Hf2AgTeO8 [Cmmm] by r2SCAN -> mean electron mass 2.80 m_e